First-principles data

the protolytic elimination of C2H6 from Al(C2H5)3 + CH3SH to form Al(C2H5)2(CH3S) in the gas phase was studied in ωB97M-V//ωB97X-D3(BJ), where its Eckart tunneling coefficient of the highest-lying transition state at 100 °C equals 1.9, its Eckart tunneling coefficient of the highest-lying transition state at 200 °C equals 1.5, its Eckart tunneling coefficient of the highest-lying transition state at 300 °C equals 1.3 and its Eckart tunneling coefficient of the highest-lying transition state at 400 °C equals 1.2.
Within ωB97M-V//ωB97X-D3(BJ), the gas-phase reaction between WOCl4 and HF yielding the addition product W(OH)Cl4F is found to have an Eckart tunneling coefficient of the highest-lying transition state at 100 °C of 2.8, an Eckart tunneling coefficient of the highest-lying transition state at 200 °C of 1.8, an Eckart tunneling coefficient of the highest-lying transition state at 300 °C of 1.5 and an Eckart tunneling coefficient of the highest-lying transition state at 400 °C of 1.3.
Within ωB97M-V//ωB97X-D3(BJ), the gas-phase ligand-exchange reaction SiHF3 + AlH3 → SiH2F2 + AlH2F is found to have an Eckart tunneling coefficient of the highest-lying transition state at 100 °C of 1, an Eckart tunneling coefficient of the highest-lying transition state at 200 °C of 1, an Eckart tunneling coefficient of the highest-lying transition state at 300 °C of 1 and an Eckart tunneling coefficient of the highest-lying transition state at 400 °C of 1.
Within ωB97M-V//ωB97X-D3(BJ), the gas-phase ligand exchange Si(CH3)3(OCH3) + Al(CH3)3 → Si(CH3)4 + Al(CH3O)(CH3)2 is found to have an Eckart tunneling coefficient of the highest-lying transition state at 100 °C of 1, an Eckart tunneling coefficient of the highest-lying transition state at 200 °C of 1, an Eckart tunneling coefficient of the highest-lying transition state at 300 °C of 1 and an Eckart tunneling coefficient of the highest-lying transition state at 400 °C of 1.
Within ωB97M-V//ωB97X-D3(BJ), the gas-phase protolysis TaBr3Cl2 + HCl → TaBr2Cl3 + HBr is found to have an Eckart tunneling coefficient of the highest-lying transition state at 100 °C of 1.2, an Eckart tunneling coefficient of the highest-lying transition state at 200 °C of 1.1, an Eckart tunneling coefficient of the highest-lying transition state at 300 °C of 1.1 and an Eckart tunneling coefficient of the highest-lying transition state at 400 °C of 1.1.
the gas-phase oxidative addition of N2H4 to CuI to form Cu(NH2)2I was studied in ωB97M-V//ωB97X-D3(BJ) (remark: spin-contaminated), where its Eckart tunneling coefficient of the highest-lying transition state at 100 °C equals 1.1, its Eckart tunneling coefficient of the highest-lying transition state at 200 °C equals 1.1, its Eckart tunneling coefficient of the highest-lying transition state at 300 °C equals 1.1 and its Eckart tunneling coefficient of the highest-lying transition state at 400 °C equals 1.
Within ωB97M-V//ωB97X-D3(BJ), the gas-phase ligand exchange AlF3 + Si(CH3)3(N(CH3)2) → Al(N(CH3)2)F2 + SiF(CH3)3 is found to have an Eckart tunneling coefficient of the highest-lying transition state at 100 °C of 1, an Eckart tunneling coefficient of the highest-lying transition state at 200 °C of 1, an Eckart tunneling coefficient of the highest-lying transition state at 300 °C of 1 and an Eckart tunneling coefficient of the highest-lying transition state at 400 °C of 1.
the gas-phase reaction MoCp2 + Si(OH)2(OSiH3)2 → MoH(OSi(OH)(OSiH3)2)Cp2 (second reactant: a molecular model of a geminal silanol; surface modeled: silica) was studied in ωB97M-V//ωB97X-D3(BJ), where its quantum tunnelling correction factor at 100 °C from the Eckart model for the singlet pathway's highest transition state equals 3.1, its quantum tunnelling correction factor at 200 °C from the Eckart model for the singlet pathway's highest transition state equals 2, its quantum tunnelling correction factor at 300 °C from the Eckart model for the singlet pathway's highest transition state equals 1.6 and its quantum tunnelling correction factor at 400 °C from the Eckart model for the singlet pathway's highest transition state equals 1.4.